First-principles data

Formula  System  Theory  R(Si-Si) in the transition-state geometry, new bond [Å]  d(Si–H) at the TS (bond formed) [Å]  R(H-H) in the transition-state geometry, new bond [Å]  Length of the shortest of 3 scissile Si–H bonds in the TS geometry [Å]  Length of the longest of 3 scissile Si–H bonds in the TS geometry [Å]  Lower bound on the size of the imaginary frequency along the reaction coordinate at the TS [cm^-1]
H-covered Si(001)-2×1, strained by +1.5% in its plane  reaction SiH4(g) + H* → SiH3* + H2(g) (exchange with a surface group; the molecule's Si atom gives one of its own H atoms to the leaving group, and takes the surface's) at a surface Si atom, 2.44 nm² cell  r2SCAN+rVV10  3.70  2.80  1.15  1.50  1.65  1057